According to r2SCAN, La2CoAl8 in Cmmm has a density of states within about 0.4 eV of the Fermi energy of 0.328 states/eV per atom.

At the r2SCAN+SOC level, an As dopant on a Te site (As_Te) (site 3 of 5) in triclinic iridium ditelluride (1 of 30 replaced) shows a density of states within about 0.4 eV of the Fermi energy of 0.398 states/eV per atom.

According to r2SCAN, the (110) surface of TaPt in Cmcm (10.8 Å film) has an average nearest-neighbor distance of 2.653 angstrom, a slab thickness between the outermost nuclei of 9.635 angstrom and a shortest nearest-neighbor distance of 2.614 angstrom.

According to HSEsol+SOC, a (110)-oriented surface of NbRh2Al3 in P4/mmm (6.2 Å thick film) has a calculated band gap of 0.00 eV.

According to PBEsol, a (11-20)-oriented surface of NiAs-type titanium monoselenide in P63/mmc (5.0 Å thick film) has an E_surf of 1.17 J/m^2.

According to r2SCAN, a (11-20)-oriented surface of MgVN2 in R-3m (7.2 Å thick film) has an E_surf of 2.21 J/m^2.

According to PBEsol, a P dopant on a Se site (P_Se) (next to 3 Cd and 1 Hg) in ordered Cd0.75Hg0.25Se0.5Te0.5 in Pm (1 of 8 replaced) has a calculated highest occupied to lowest unoccupied eigenvalue gap of 0.000 eV.

According to HSE06+D3, PbMn2I6 in C2/m has a largest local spin magnetic moment μ_spin of 4.554 Bohr magnetons.